Calculated properties

1. CaSiF₆ (R3̄, no. 148), -1% uniaxial strain parallel to [0001]: PBE0 calculated minimum direct energy gap 10.52 eV, median photon energy of the optical transitions 20.18 eV
2. GdCr<sub>4</sub>C<sub>4</sub> (I4/m, No. 87): DFT (PBEsol) calculated band gap 0.00 eV